{"formula": "BaPbSn2O6", "sg": "Fm-3m", "xc": "PBE", "remark": "doubtful: the cell and its end members may not have kept one structure", "energy of mixing from BaSnO3 and PbSnO3 in the Pm-3m structure [meV/atom]": -1.187}